compound & symmetry & functional & result & measured \\
\hline
Cl6 Co1 Ni1 Tl1 & P312 & r2SCAN+U+rVV10 shifted to the HSE06 gap & refractive index at 589 nm (across c) 2.16; refractive index at 589 nm (along c) 2.21 & - \\
TlPdI2Br6 & P1 & r2SCAN+rVV10 shifted to the HSE06 gap & refractive index at 589 nm (at 48° from a) 2.12; refractive index at 589 nm (at 10° from b) 2.72; refractive index at 589 nm (at 25° from c) 3.37 & - \\
C$_{18}$H$_{22}$N$_2$O$_{10}$ & P$\bar{1}$ & r2SCAN+rVV10 shifted to the HSE06 gap & refractive index at 589 nm (at 44° from b) 1.52; refractive index at 589 nm (at 47° from b) 1.86; refractive index at 589 nm (at 32° from a) 2.09 & - \\
NH4I & P4/nmm & r2SCAN+rVV10 shifted to the HSE06 gap & refractive index at 589 nm (across c) 1.89; refractive index at 589 nm (along c) 1.88 & NH4I (Fm-3m): refractive index 1.633 (long-wavelength limit, n infinity), refractive index 1.703 (at 589 nm, 293 K) \\
Er1 Ho1 K2 Te4 & P2/m & r2SCAN+rVV10 shifted to the HSE06 gap & refractive index at 589 nm (perpendicular to the ab plane) 2.58; refractive index at 589 nm (along b) 2.88; refractive index at 589 nm (along a) 2.88 & - \\
Bi1 Cu1 O2 & P6$_3$/mmc & r2SCAN shifted to the HSE06 gap with spin–orbit coupling & refractive index at 589 nm (across c) 2.77; refractive index at 589 nm (along c) 2.52 & - \\
Ce1 Cs2 S6 Y2 & C2/m & r2SCAN+rVV10 shifted to the HSE06 gap & refractive index at 589 nm (perpendicular to the ab plane) 2.14; refractive index at 589 nm (along a) 2.36; refractive index at 589 nm (along b) 2.37 & - \\
C$_{13}$H$_{14}$FNO$_6$ & P$\bar{1}$ & r2SCAN+rVV10 shifted to the HSE06 gap & refractive index at 589 nm (at 26° from a) 1.59; refractive index at 589 nm (at 42° from c) 1.78; refractive index at 589 nm (at 39° from b) 1.81 & - \\
Br2 Ce1 O2 Y1 & P4mm & r2SCAN+rVV10 shifted to the HSE06 gap & refractive index at 589 nm (across c) 1.95; refractive index at 589 nm (along c) 1.89 & - \\
Ag2 Pu1 Rb2 S4 & C2/m & r2SCAN+rVV10 shifted to the HSE06 gap & refractive index at 589 nm (at 6° from a) 1.99; refractive index at 589 nm (along b) 2.16; refractive index at 589 nm (nearly perpendicular to the ab plane) 2.41 & - \\
C$_8$H$_5$CrNO$_3$ & P2$_1$/c & r2SCAN+rVV10 shifted to the HSE06 gap & refractive index at 589 nm (at 52° from c) 1.96; refractive index at 589 nm (along b) 2.03; refractive index at 589 nm (at 30° from a) 2.06 & - \\
Ag1 F6 Mg1 Na2 & P2$_1$/c & r2SCAN shifted to the HSE06 gap & refractive index at 589 nm (at 56° from c) 1.42; refractive index at 589 nm (at 24° from a) 1.57; refractive index at 589 nm (along b) 1.57 & - \\
Bi1 Cu1 O1 Se2 Sr1 & P2$_1$/m & r2SCAN shifted to the HSE06 gap & refractive index at 589 nm (at 42° from c) 2.59; refractive index at 589 nm (along b) 3.71; refractive index at 589 nm (at 18° from a) 3.94 & - \\
Br2 Cd1 S2 Sn2 & C2/m & r2SCAN+rVV10 shifted to the HSE06 gap & refractive index at 589 nm (at 13° from c) 2.59; refractive index at 589 nm (along b) 2.78; refractive index at 589 nm (at 18° from a) 2.78 & - \\
Ce2 N4 Sr1 Zn1 & Cmcm & r2SCAN shifted to the HSE06 gap & refractive index at 589 nm (along a) 3.11; refractive index at 589 nm (along b) 3.05; refractive index at 589 nm (along c) 3.04 & - \\
Ag2 Dy1 Tb1 Te4 & Cmm2 & r2SCAN+rVV10 shifted to the HSE06 gap & refractive index at 589 nm (along a) 3.80; refractive index at 589 nm (along b) 3.80; refractive index at 589 nm (along c) 3.71 & - \\
Li6TeO6 & R-3 & r2SCAN shifted to the HSE06 gap & refractive index at 589 nm (across c) 1.71; refractive index at 589 nm (along c) 1.72 & - \\
Br1 Cl1 Eu2 H2 & P4mm & r2SCAN shifted to the HSE06 gap & refractive index at 589 nm (across c) 2.17; refractive index at 589 nm (along c) 2.09 & - \\
double perovskite Sr$_2$DyRuO$_6$ & - & r2SCAN shifted to the HSE06 gap & refractive index at 589 nm (at 12° from a) 2.33; refractive index at 589 nm (along b) 2.34; refractive index at 589 nm (at 23° from c) 2.38 & - \\
Au1 Cs1 P1 Rb1 & P2$_1$/m & r2SCAN+rVV10 shifted to the HSE06 gap & refractive index at 589 nm (at 31° from c) 2.48; refractive index at 589 nm (at 49° from a) 3.32; refractive index at 589 nm (along b) 3.62 & - \\
Cs1 La1 S1 Se1 & R3m & r2SCAN+rVV10 shifted to the HSE06 gap & refractive index at 589 nm (across c) 2.34; refractive index at 589 nm (along c) 2.23 & - \\
Ga3 K2 & I4/mmm & r2SCAN shifted to the HSE06 gap & refractive index at 589 nm (across c) 5.31; refractive index at 589 nm (along c) 4.62 & - \\
Cs2 O12 Th1 U3 & R$\bar{3}$m & r2SCAN shifted to the HSE06 gap with spin–orbit coupling & refractive index at 589 nm (across c) 1.99; refractive index at 589 nm (along c) 1.98 & - \\
I6 K2 Pt1 & P4/mnc & r2SCAN+rVV10 shifted to the HSE06 gap & refractive index at 589 nm (across c) 3.29; refractive index at 589 nm (along c) 3.35 & - \\